Calculated properties

Q: What does DFT (r2SCAN) give for the (001) surface of BaAg [Pnma]?
A: The workfunction is 2.30 eV.

Task: estimate the DFT (r2SCAN) result for the (011) surface of B19 AuCd [Pmma].
Answer: workfunction 4.40 eV

Q: What does DFT (r2SCAN) give for the (101) surface of Ni3Sb2Se2 [C2/m] (no spin)?
A: The workfunction is 4.74 eV.

Q: What does DFT (r2SCAN) give for the (001) surface of PdPtIn [C2/m]?
A: The workfunction is 4.38 eV.

Q: What does DFT (r2SCAN) give for a (10-1) slab of monoclinic tungsten diphosphide?
A: The workfunction is 5.21 eV.

Q: What does DFT (r2SCAN) give for a (110) slab of monoclinic RaNiSi [C2/m, #12] (no spin)?
A: The workfunction is 1.82 eV.

Q: What does DFT (r2SCAN) give for a (01-11) slab of trigonal Cu2Al3 [P-3m1, #164]?
A: The workfunction is 4.23 eV.

Task: estimate the DFT (PBE) result for the (111) surface of ThPa3 [Pm-3m].
Answer: workfunction 3.23 eV

Task: estimate the DFT (r2SCAN) result for a (111) slab of cubic ZrCuAu2 [Fm-3m, #225].
Answer: workfunction 4.70 eV

Q: What does r2SCAN+rVV10 give for a (110) slab of tetragonal Y2IrAu2 [I4/mmm, #139]?
A: The workfunction is 3.81 eV.

Task: estimate the r2SCAN+rVV10 result for a (001) slab of tetragonal CsMgPt5Bi2 [P4/mmm, #123].
Answer: workfunction 1.76 eV

Task: estimate the DFT (r2SCAN) result for the (010) surface of BaPd4Cd [Cmmm].
Answer: workfunction 2.94 eV